First-principles data

AlBi2FeS6 in R3 was studied in rSCAN (remark: doubtful: it includes the strain energy of another functional's geometry), where its ΔEf equals -0.55 eV atom⁻¹.
O2Sc2Te in I4/mmm was studied in SevenNet-0 (machine-learned potential), where its ΔEf equals -2.79 eV atom⁻¹.
Within MACE-MPA-0 (machine-learned potential), L1₁-ordered CuPt is found to have a ΔEf of -0.17 eV atom⁻¹.
AlB4CdIr4 in C2/m was studied in PBE (remark: doubtful: it includes the strain energy of another functional's geometry), where its ΔEf equals -0.25 eV atom⁻¹.